PET-MAD-S 1.6 (machine-learned potential) gives S1 Se1 Zn2 (11-20) in #160 (5.8 Å thick film) a surface energy of 0.51 J/m2. SevenNet-l3i5 (machine-learned potential) predicts that the (11-20) facet of barium platinum antimonide (BaPtSb) in #187 (9.1 Å thick film) has a surface energy of 0.51 J/m2. r²SCAN predicts that As1 Nb2 P1 (010) in #44 (8.5 Å thick film) has a surface energy of 2.66 J/m2. MACE-MPA-0+D3(BJ) (machine-learned potential) gives O2 Si1 (010) in #33 (7.0 Å thick film) a surface energy of 2.05 J/m2. Experimentally, O2 Si1 (amorphous) has a mean surface energy of 0.259 J/m² (296 K, heat of solution). LDA gives the (001) facet of Au-Cu-Sn compound AuCuSn2 in #58 (8.6 Å thick film) (remark: doubtful: it includes the strain energy of another functional's geometry) a surface energy of 1.14 J/m2. GGA-PBEsol predicts that the (111) facet of Lu-Ga compound LuGa3 in #221 (7.2 Å thick film) has a surface energy of 1.18 J/m2. GGA-PBE predicts that rhombohedral CsGeCl3 (11-20) in #160 (11.6 Å thick film) has a surface energy of 0.05 J/m2. GGA-PBEsol gives the (100) facet of gallium aluminum nitride (GaAl2N3) in #36 (4.7 Å thick film) a surface energy of 2.51 J/m2.